DFT results

r2SCAN+rVV10 predicts that Cu3Cs2O2Br [P-3m1, No. 164] has an atomic volume of 27.1 Å3/atom.
r2SCAN+rVV10 predicts that Zn4CsAs3 [P4/mmm, No. 123] has a theoretical density of 5.65 g/cm³, an energy relative to competing phases of -41 meV atom⁻¹ and a crystal binding energy relative to isolated atoms of 2.49 eV per atom.
DFT-r2SCAN gives the (201) TaHf2Si2 surface [P4/mbm, No. 127] a surface formation energy of 2.32 J/m^2.
DFT-r2SCAN gives YZr2Mo4Ge2Si2 [Immm] a theoretical density of 7.35 g/cm³, an energy relative to competing phases of 63 meV atom⁻¹, a crystal binding energy relative to isolated atoms of 5.62 eV per atom and a DOS at E_F of 0.61 per eV per atom.
In the lab, KSb (P21/c) shows a density of 3.52 g/cm³ (X-ray). r2SCAN+rVV10 gives KSb [P21/c] a theoretical density of 3.56 g/cm³, an energy relative to competing phases of -42 meV atom⁻¹ and a crystal binding energy relative to isolated atoms of 2.42 eV per atom.
DFT-r2SCAN predicts that the (011) TiCoNaO4 surface [P-1, No. 2] (no spin) has a surface formation energy of 1.07 J/m^2.
r2SCAN+rVV10 predicts that ZnK4As2 [R-3m, No. 166] has a magnetization M of 0.00 Bohr magnetons per atom.
DFT-r2SCAN predicts that ZrHf2LiSe6 [P-31m, No. 162] has a theoretical density of 6.42 g/cm³, an energy relative to competing phases of 4 meV atom⁻¹, a crystal binding energy relative to isolated atoms of 5.09 eV per atom and a DOS at E_F of 0.34 per eV per atom.
DFT-r2SCAN predicts that Cu2LaSr3O8 [Amm2, No. 38] has a magnetization M of 0.00 Bohr magnetons per atom.
r2SCAN+U predicts that the (201) surface of brannerite-type ZnV2O6 [C2/m] (on: cation) has an energy change upon H2O adsorption on a metal or metalloid ion of -1.09 eV, an energy change upon NH3 adsorption on a metal or metalloid ion of -1.20 eV and a relative energy of adsorption ΔE_ad(H2O) − ΔE_ad(NH3) at a surface metal or metalloid ion of 0.10 eV.
DFT-r2SCAN predicts that Zn3Ir3Ni2 [P4/mmm, No. 123] has a theoretical density of 14.46 g/cm³, an energy relative to competing phases of 38 meV atom⁻¹, a crystal binding energy relative to isolated atoms of 4.54 eV per atom and a DOS at E_F of 0.56 per eV per atom.
DFT-r2SCAN gives Sc7LuLa8SbAsSe12S8Br2 [P1, No. 1] an atomic volume of 25.5 Å3/atom.
DFT-r2SCAN predicts that the (013) CoTaSi surface [Pnma, No. 62] (no spin) has a surface formation energy of 2.94 J/m^2.
DFT-r2SCAN predicts that BiAlAsO6B [P1, No. 1] has a shear modulus of elasticity of 16 GPa and a Young's modulus of elasticity of 40 GPa.
DFT-r2SCAN predicts that BaW30Al4Ge2B32 [Cmmm] has a theoretical density of 13.34 g/cm³, an energy relative to competing phases of 45 meV atom⁻¹, a crystal binding energy relative to isolated atoms of 7.02 eV per atom and a DOS at E_F of 0.29 per eV per atom.
DFT-PBEsol predicts that Zr3TaN4 [P4/mmm] has a bulk elastic modulus of 289 GPa.
DFT-r2SCAN predicts that the (114) surface of TbNi2Si3 [I4/mmm] has a r²SCAN ΔE_ads(H) of -0.76 eV, a ΔE_CO* (r2SCAN) of -1.93 eV and a r2SCAN adsorption energy of H relative to that of CO of 1.17 eV.
HSE06+D3 predicts that Hg3B2F12 [P-1, No. 2] has a formation energy of -2.21 eV per atom.
r2SCAN+U predicts that the (201) V4CdMg3F16 surface [Cmm2, No. 35] (remark: may be polar) has a surface formation energy of 0.77 J/m^2.
DFT-PBEsol predicts that CuNi2Si [I4/mmm, No. 139] has a bulk elastic modulus of 220 GPa.
r2SCAN+U predicts that V3P2O8 [P21/c, No. 14] has a formation energy of -2.44 eV per atom.
r2SCAN+D4 predicts that SbI3Br2Cl6 [P-1, No. 2] has a calculated E_gap of 1.38 eV.
DFT-r2SCAN gives CaBaLi3PN4 [P21, No. 4] a magnetization M of 0.00 Bohr magnetons per atom.
DFT-PBEsol gives W3AlScO12 [P213, No. 198] (remark: with most of the surface rearranged) a flatness of the Wulff polyhedron of 1, an elongation of the equilibrium crystal habit of 1 and a Wadell sphericity of the Wulff polyhedron of 0.95.